PdThS₂ (space group P3m1, no. 156) by rev-vdW-DF2 => net magnetization 0.00 Bohr magnetons per atom
InV₂O₅ (space group Cmcm, no. 63) by r2SCAN+U (remark: the magnetic order is undecided) => net magnetization 0.38 Bohr magnetons per atom
RbGeICl2 (space group Cm) by r2SCAN+rVV10 => net magnetization 0.00 Bohr magnetons per atom
BaSr₂O₃ (space group Immm, no. 71) by r2SCAN => net magnetization 0.00 Bohr magnetons per atom
NaYO₂ (space group C2/c, no. 15) by r2SCAN => net magnetization 0.00 Bohr magnetons per atom
Mn₃Fe₁₃ (space group Amm2, no. 38) by r2SCAN => net magnetization 2.29 Bohr magnetons per atom
BaSrSiO₄ (space group P2₁/m, no. 11) by r2SCAN => net magnetization 0.00 Bohr magnetons per atom
Al₂SiSe (space group I4̄2d, no. 122) by r2SCAN+rVV10 => net magnetization 0.00 Bohr magnetons per atom
MgSb₂O₆ (space group Pbcn, no. 60) by HSE06 => net magnetization 0.00 Bohr magnetons per atom
LiLa2NbO6 (space group P21/c) by HSE06 => net magnetization 0.00 Bohr magnetons per atom
Ba₁₀Gd₃Y₂Cu₁₅O₃₅ (space group Pmmm, no. 47) by r2SCAN => net magnetization 0.00 Bohr magnetons per atom
Fe₆Ga (space group R3̄m, no. 166) by r2SCAN => net magnetization 2.17 Bohr magnetons per atom
Hf₂Ni₃Al₅ (space group Cmc2₁, no. 36) by r2SCAN => net magnetization 0.00 Bohr magnetons per atom
Tl₄Ni₇(PO₄)₆ (space group Cm, no. 8) by r2SCAN+U+rVV10 => net magnetization 0.00 Bohr magnetons per atom
Hf2Fe7 (space group C2/m) by r2SCAN => net magnetization 1.74 Bohr magnetons per atom
Fe4Co (space group Cmmm) by r2SCAN => net magnetization 2.47 Bohr magnetons per atom
RhRuO₄ (space group Cmmm, no. 65) by r2SCAN => net magnetization 0.00 Bohr magnetons per atom
Rb₂AlH₅ (space group Pnma, no. 62) by r2SCAN => net magnetization 0.00 Bohr magnetons per atom
Sr₆Mg₇H₂₆ (space group C2/m, no. 12) by r2SCAN => net magnetization 0.00 Bohr magnetons per atom
BeGeP₂ (space group I4̄2d, no. 122) by r2SCAN => net magnetization 0.00 Bohr magnetons per atom
AlGeSe (space group R3̄m, no. 166) by rev-vdW-DF2 => net magnetization 0.00 Bohr magnetons per atom
YPt₃Ge (space group P4mm, no. 99) by r2SCAN => net magnetization 0.00 Bohr magnetons per atom
Mg₂MnF₆ (space group P4₂/mnm, no. 136) by r2SCAN+U (remark: the magnetic order is undecided) => net magnetization 0.56 Bohr magnetons per atom
Li₂Mg₃Si₂ (space group R3m, no. 160) by r2SCAN => net magnetization 0.00 Bohr magnetons per atom